Calculated properties

Calculations on the band of the skeletal bend at N bonded to two C and Si (the higher in wavenumber of 2 such; one mode per cell) at the reacting site before the step O-H* + O-SiH2(NEt2)* → (O)2SiH2* + HNEt2 (earlier: SiH2(NEt2)2 binds at O-H and loses NEt2 as HNEt2) on amorphous InGaZnO4 with 6.9 OH per nm² (1.2 nm² cell) with DFT (PBEsol) (remark: not checked against measurements; one small patch, and a learned potential made the glass; rough, from few k-points) yield an in-plane IR intensity per cell (x + y) of 93 km/mol.

Calculations on the scandium-boron pair (Sc_Si–B_Si) in 4H-carborundum (P6₃mc, no. 186) (4H polytype, charge -1, Cs symmetry, local vibrational mode: the 2nd highest of 4, mostly of atoms other than the defect's B, in a phonon gap) with r2SCAN meta-GGA (remark: its lab check passed, but had no case like this) yield a harmonic vibrational frequency of 704 1/cm.

With HSE06 hybrid DFT, we obtain for a platinum-on-gallium substitution (Pt_Ga) in ordered Ga₀.₂₅Al₀.₇₅P (P4̄3m, no. 215) (alloy with an ordered atomic arrangement) a free-to-bound emission linewidth at 300 K (hole capture in charge state -1) of 0.29 eV.

Calculations on amorphous GeS₂ with one added Ni atom (charge state q = +2, electron chemical potential at midgap, average over the cells' most stable sites) with r2SCAN meta-GGA (remark: not checked against measurements; a learned potential made the glass; the guest binds to a flaw of the glass in some cells) yield a formation energy in the Ni-rich limit (bulk Ni reference) of 1.36 eV and a solution energy referenced to the isolated Ni atom of -3.23 eV.

With DFT (PBEsol), we obtain for the band of the bend of OH bonded to two Al (mixed with the bend of OH bonded to two Al and Ti; the 2nd highest in wavenumber of 3 such; one mode per cell) at the reacting site after the step O-SiMe3* + TiCl4 → O-TiCl3* + SiMe3Cl (earlier: SiMe3(NMe2) binds at O-H and loses NMe2 as HNMe2) on hydroxylated α-Al2O3(0001), with 15.3 bridging OH per nm² (1.4 nm² cell) (remark: not checked against measurements; the product may have lower forms; less sure, as it couples to atoms that were held; rough, from few k-points) an in-plane IR intensity per cell (x + y) of 410 km/mol.

With LAK on r2SCAN geometries, we obtain for an O atom (bonded to 2 Ga and 2 Zn; 3.89 Å from the defect) at an O vacancy (charge 0; the missing O was bonded to 3 Ga; nearest metals Ga at 1.5 Å, Ga at 1.6 Å, Ga at 2.3 Å, Ga at 3.4 Å and Ga at 3.4 Å) in amorphous Ga-Zn oxide (Ga:Zn = 5:1) (remark: such values missed their lab check; a learned potential made the glass) an oxygen-17 quadrupolar coupling C_Q of 2.82 MHz.

Calculations on the gas-phase reaction Hf(CH3CH(CH3)O)4 + SiH3NHSiH3 → Hf(CH3CH(CH3)O)3(N(SiH3)2) + CH3CH(CH3)OH (second reactant: a molecular model of an imide bridge; surface modeled: silicon nitride) with ωB97X-D3(BJ) yield a molar activation entropy from infinitely separated reactants along the singlet reaction path at 1 bar and 298 K of -236.2 J/(mol K) and a ZPE contribution to ΔH‡ relative to the separated reactants on the singlet surface of -0.8 kJ mol⁻¹.

Calculations on a C atom (bonded to 1 N at 1.38 Å and 3 Si at 1.93 to 1.97 Å; bonded to the added N; 0.7 Å into the 4H-SiC from the interface at the C face (000-1) of 4H-SiC) at a C dangling bond (backed by three Si) with added NH2 (charge +1; spin moment 1 μB; 0.6 Å into the amorphous SiO2 from the interface at the C face (000-1) of 4H-SiC) in a stack of SiO2 on the polar faces of 4H-SiC with HSE06 hybrid DFT (remark: one small model of the interface) yield a C IAO charge (ground state) of -0.58 e.

Calculations on a Ti atom (bonded to 3 O at 2.04 to 2.20 Å and 3 N at 2.07 to 2.14 Å; bonded to the added O; in the electrode's outer plane that the polarization points away from) at interstitial O (1.5 Å into the orthorhombic Hf0.5Zr0.5O2 from the electrode's outer plane that the polarization points away from) in a stack of TiN(111)/Hf₀.₅Zr₀.₅O₂ (orthorhombic)/TiN(111) + 5.6 O/nm² with r2SCAN meta-GGA (remark: one small model of the interface; the oxide has a head-to-head domain wall; includes a wider rearrangement of the stack; atoms move off their sites) yield a Bader atomic charge Q_B(Ti) in the electronic ground state of 1.85 e.

Calculations on P42/nmc tetragonal Hf₀.₅Zr₀.₅O₂:(Al,Cl), Al on 6.25% of cation sites, Cl on 3.12% of anion sites (zero external stress, random alloy modelled by one Hf₁₅Zr₁₅Al₂O₆₂Cl₂ SQS) with HSE06 hybrid DFT (remark: the same calculation in r2SCAN+rVV10 missed its lab check; the tetragonal cell is distorted, and is tetragonal only on average; the cell is held, and may deform if free) yield a tr(ε^S)/3 (static, relative) of 53.1, a lowest principal static κ at fixed strain of 18.4, a middle eigenvalue of the static dielectric tensor at fixed strain of 55.9 and an ε_max^S (static, largest principal value) of 84.9.

Calculations on a silver interstitial defect (Agᵢ) in cubic scandium(III) oxide (Ia3̄, no. 206) with DD-RSH-CAM (remark: a further charge may be stable; a lower state may be missing; this method missed its lab check) yield a maximum stable charge state, q_max of 3 e.

With HSE06 on r2SCAN geometries, we obtain for GaN (P63mc) with Mg on 6.25% of the Ga sites (2.7×10²¹ cm⁻³) (periodic array of neutral dopants, at the undoped r2SCAN lattice, no spin-orbit coupling) (remark: not checked against measurements; unreliable, as the coarse k-mesh may polarize the carriers falsely) a minority-spin VBM minus majority-spin VBM of 0.442 eV and a minority-minus-majority spin splitting of the conduction band minimum (CBM) of 0.027 eV.

With RPBE, we obtain for a single W adatom at a close-packed step of Al(100) (remark: the same calculation in r2SCAN+rVV10 missed its lab check on barriers; a lower site may have been missed; the adatom is metastable, as it's lower once it enters or rearranges the surface; it may sink or react before it hops) a step-edge diffusion barrier (hopping along the step's foot) of 0.422 eV, an E_a for step descent by hopping (initial state at the upper step edge) of 2.158 eV and a push-out barrier for step descent, from the upper edge of 0.003 eV.

With r2SCAN on r2SCAN+rVV10 geometries, we obtain for a surface O atom (bonded to Zn, and to C of the adsorbate; accepting an H bond from O; 0.6 Å above the adsorbate-free surface's top heavy atom) beside intact adsorbed hexafluoroacetylacetone (enol) on hydroxylated wurtzite ZnO(0001) (5.6 bridging OH/nm²) (surface coverage 0.92 nm⁻²) (remark: the slab has an unscreened polarization field; a bond of the surface opens) a Bader effective charge of oxygen in the ground state of -1.25 e and an atoms-in-molecules (AIM) charge on O with the core vacancy present and its charge counted of -0.73 e.

Calculations on the band of the N-H stretch of NH bonded to N and Ru (one mode per cell) at the reacting site after the step O-Ru(EtCp)* + N2H4 → O-Ru(NHNH2)* + EtCpH (earlier: Ru(EtCp)(dmpd) binds at O-H and loses dmpd as Hdmpd; dmpd = 2,4-dimethylpentadienyl) on Q³ α-cristobalite SiO₂(101) surface (4.9 SiOH nm⁻²) (1.6 nm² supercell) with r2SCAN+rVV10 (remark: such values missed their lab check in r2SCAN+rVV10; the product may have lower forms) yield a harmonic frequency of 3373 1/cm, an anharmonic wavenumber ν̃_anh (Morse approximation) of 3197 1/cm and a harmonic wavenumber with deuterium substituted for hydrogen of 2469 1/cm.

With r2SCAN meta-GGA, we obtain for MgZnO₂ (space group 26, Pmc2₁) with an Hf concentration of 6.6×10²⁰ cm⁻³ on Zn sites (3.12% of them) (ordered alloy, neutral dopants in a periodic supercell, undoped r2SCAN lattice parameters, without SOC) (remark: not checked against measurements) a VBM energy of the doped crystal relative to the pristine VBM, after alignment at the host cores of -0.017 eV, a valence-band-edge spectral weight after doping of 90 % and a Hf contribution to the valence band maximum of 0.0 %.

With HISS, we obtain for the vacancy-silicon pair (V_O–Si_Hf) in ordered Hf₀.₅Zr₀.₅O₂ (Pc, no. 7) (O position, neighbour shell 2 Hf + 1 Zr averaging 2.11 Å, spin moment 0 μB at q = 0, 1 μB at q = -1, metastable at q = 0) (remark: this method missed its lab check) a (−1/0) CTL above the VBM of 5.32 eV and a (−1/0) CTL below the CBM of 1.17 eV.

Calculations on a polar o-phase (Pca21) ZrO₂ (001) film with 6 layers of metal ions and vacuum on both sides (c-axis polarization, 1×2 cell (53 Å²) containing 1 O vacancy and 2 Nd in place of Zr, the dopants in the outermost cation plane on the P+ side, with 2 OH⁻ adsorbed on P+ and 2 H⁺ on P−) with r2SCAN+rVV10 (remark: not checked against measurements; includes a lasting rearrangement of the host) yield a mean bond-vector displacement upon doping in cation plane 1, counted from the positive polarization face of 0.68 Å, a mean bond-vector displacement upon doping in cation plane 2, counted from the positive polarization face of 0.25 Å, a mean bond-vector displacement upon doping in cation plane 3, counted from the positive polarization face of 0.08 Å, a mean bond-vector displacement upon doping in cation plane 4, counted from the positive polarization face of 0.03 Å, a mean bond-vector displacement upon doping in cation plane 5, counted from the positive polarization face of 0.01 Å and a mean bond-vector displacement upon doping in cation plane 6, counted from the positive polarization face of 0.01 Å.

With r2SCAN meta-GGA, we obtain for an O atom (bonded to 2 Ga and 1 Zn; 2.85 Å from the defect) at an O vacancy holding two H (charge +2; as one H on metal and a hydroxyl; the missing O was bonded to 1 In, 1 Ga and 1 Zn; nearest metals Zn at 1.9 Å, Ga at 2.1 Å, In at 2.9 Å, Ga at 3.3 Å and Ga at 3.3 Å) in non-crystalline In–Ga–Zn oxide with [In]:[Ga]:[Zn] = 1:2:1 (remark: such values missed their lab check; a learned potential made the glass) an oxygen-17 quadrupolar coupling C_Q of 4.82 MHz and an electric-field-gradient (EFG) asymmetry η of 0.73.

Calculations on the aqueous cleavage of the Si-As bond of SiH2(OH)-AsH2 (a cluster model of arsenic-doped silicon) by water (helped by NH3) (3 further explicit waters, etchant at 1 mol/L, an alternative to the lowest path found, associative path) with ωB97M-V/C-PCM//B3LYP-D4 (remark: this method missed its lab check) yield a ΔG‡(25 °C, largest rise from reactants or any earlier minimum) of 50.5 kJ mol⁻¹.

Calculations on the reaction Mn* + CNCH3(g) → Mn(CNCH3)* at a top Mn atom (originally bonded to 5 Cl) on (101̄4) MnCl₂ surface (surface unit cell of 1.58 nm²) with RPBE//r2SCAN+rVV10 (remark: not checked against measurements) yield a ligand-uptake reaction energy of -0.52 eV.

Calculations on an O atom (bonded to 3 In; 3.12 Å from the defect) at an O vacancy holding one H (charge +1; as H on metal; the missing O was bonded to 2 In and 2 Ga; nearest metals Ga at 1.8 Å, Ga at 2.1 Å, In at 2.5 Å, In at 2.6 Å and In at 3.6 Å) in non-crystalline In–Ga–Zn oxide with [In]:[Ga]:[Zn] = 3:2:1 with r2SCAN meta-GGA (remark: such values missed their lab check; a learned potential made the glass) yield an oxygen-17 quadrupolar coupling C_Q of 6.53 MHz and an electric-field-gradient (EFG) asymmetry η of 0.29.

Calculations on the gas-phase ligand exchange ScHBr2 + SiH4 → ScH2Br + SiH3Br with CCSD(T)//ωB97X-D3(BJ) (remark: not checked against measurements) yield a heat of reaction ΔH at 298 K of 151.3 kJ mol⁻¹.

With r2SCAN+rVV10, we obtain for wurtzite AlN with Zn on 16.7% of the cation sites and Hf on 16.7% of the cation sites ((0001) film at -1% biaxial strain, one quasi-random Al32Zn8Hf8N48 cell, uniform polarization reversal through the layered hexagonal structure) an average relative displacement of anions and cations on polarization reversal of 1.196 Å and an effective charge of an anion over its travel of -2.94 e.

With r2SCAN+rVV10 on rescaled rev-vdW-DF2 geometries, we obtain for the atomic S adsorbate on the Al-terminated Al₃Ti (110) facet (sulfur coverage of 1.4 nm⁻², most stable position) (remark: the same calculation in rev-vdW-DF2 missed its lab check on pure metals) a sulfur chemisorption energy (gas reference: H₂S minus H₂, exothermic negative) of -2.10 eV.

Calculations on polar Pca2₁ ZrO₂ with cation-site fractions of 3.12% Sr and 6.25% Nb (stress-free, one Zr₂₉Nb₂SrO₆₄ SQS, most favourable unconstrained ferroelectric reversal path identified in a cell of 32 f.u.) with r2SCAN meta-GGA (remark: not checked against measurements) yield a polarization reversal barrier of 26.6 meV per formula unit.

Calculations on an ordered monolayer of the alkyne C6H10 (C-H* + R-C≡CH → C-CH=CHR*, R = butyl) on diamond(111), with one H on each top C atom (3.65 molecules per nm², 1 per cell) with rev-vdW-DF2 (remark: this kind of calculation missed its lab check) yield a d_SAM (top uncoated-surface atom to top adsorbate atom, excl. H) of 6.1 Å.

With LAK ΔSCF on r2SCAN geometries, we obtain for the metal atom (of those within 4 Å) whose 1s level changes most at an O vacancy (charge +2) in amorphous indium-gallium oxide (1:2 In:Ga) (remark: not checked against measurements; a learned potential made the glass; some sites include a lasting rearrangement of the glass) a 1-standard-deviation spread of the Ga 2p XPS chemical shift over the 21 sites at which that atom is gallium of 0.38 eV and a 1-standard-deviation spread of the In 3d XPS chemical shift over the 16 sites at which that atom is indium of 0.30 eV.

With HSE06-D3(BJ)//r2SCAN+rVV10, we obtain for the reaction Si3H8(g) → SiH(SiH3)2* + H* (dissociative adsorption; SiH(SiH3)2 goes to the Ge rest atom and H to the Ge adatom) at an adatom and the nearest rest atom (bare Ge and bare Ge) on clean Ge(111)-2×2 with adatoms (1.66 nm² cell) (remark: r2SCAN+rVV10 missed its lab check on barriers) an activation barrier from the adsorbed state of 0.72 eV, an apparent activation energy (TS relative to the separated reactants) of 0.02 eV, an activation energy of the reverse reaction of 0.72 eV and an effective energy barrier (largest climb from any state to any later state on the path) of 0.72 eV.

With DD-PBE0 on HSE06 geometries, we obtain for the yttrium-magnesium pair (Y_Hf–Mg_Hf) in monoclinic hafnium dioxide (charge 0, spin 1/2, about C1 symmetry, nucleus: Mg with 6 O at 1.98 to 2.30 Å, part of the defect, 2.3 Å from the atom with the most spin) (remark: the sign means little, as η is near 1) a ²⁵Mg NQCC of -4.90 MHz.

With r2SCAN+rVV10, we obtain for NiCp2 adsorbed on TiN(111), with a full layer of NH in the places of the next N (associative (non-dissociative) adsorption at 1.08 nm⁻²) (remark: an idealized termination) a closest nonbonded contact between adsorbate C and surface H of 2.52 Å.

With optB88-vdW//rev-vdW-DF2, we obtain for chd adsorbed on Si/Ti-terminated Ti5Si3(0001) (chd: 1,3-cyclohexadiene) (remark: the same calculation in rev-vdW-DF2 missed its lab check; the program warned about an electronic state) an adsorption energy E_ads (negative = bound) of -2.43 eV and a formation energy relative to CH₄(g) and H₂(g) of 4.07 eV.